DFT results

r²SCAN on HSE06 geometries gives Ni on Si's site in 4H-SiC (space group P63mc) (4H polytype, charge -2, spin 1, on the hexagonal site of Si, about C3v symmetry, nucleus: Si with 4 C at 1.81 to 1.91 Å, 3.05 Å from the atom with the most spin, mean of 3 alike) (remark: the isotropic part lacks core polarization) an isotropic ²⁹Si hyperfine parameter A_iso of -8.53 MHz and a ²⁹Si anisotropic HFCC A_aniso (A∥ = A_iso + 2A_aniso) of -0.83 MHz.
PBEsol on HSE06 geometries predicts that the zinc-tin pair (ZnSi–SnSi) in Si (charge -1, spin 1/2, about C3v symmetry, nucleus: Si with 3 Si at 2.34 to 2.35 Å and 1 Sn at 2.53 Å, 2.53 Å from the atom with the most spin, mean of 3 alike) (remark: the isotropic part lacks core polarization) has an isotropic ²⁹Si hyperfine parameter A_iso of -4.22 MHz and a ²⁹Si anisotropic HFCC A_aniso (A∥ = A_iso + 2A_aniso) of -3.61 MHz.
r²SCAN on HSE06 geometries predicts that Ag on Si's site in α-quartz SiO2 (space group P3221) (charge 0, spin 1/2, about C2 symmetry, nucleus: Si with 4 O at 1.61 to 1.62 Å, 4.13 Å from the atom with the most spin, mean of 2 alike) (remark: HSE06, which gave the structure, may spread the hole too far; the isotropic part lacks core polarization) has an isotropic ²⁹Si hyperfine parameter A_iso of -0.69 MHz and a ²⁹Si anisotropic HFCC A_aniso (A∥ = A_iso + 2A_aniso) of -0.34 MHz.
DD-PBE0 on HSE06 geometries predicts that Au on Si's site in beta-Si3N4 (space group P63/m) (charge -2, spin 1/2, about C1 symmetry, nucleus: Si with 4 N at 1.65 to 1.75 Å, 3.17 Å from the atom with the most spin) (remark: the isotropic part lacks core polarization) has an isotropic ²⁹Si hyperfine parameter A_iso of 3.93 MHz and a ²⁹Si anisotropic HFCC A_aniso (A∥ = A_iso + 2A_aniso) of -0.63 MHz.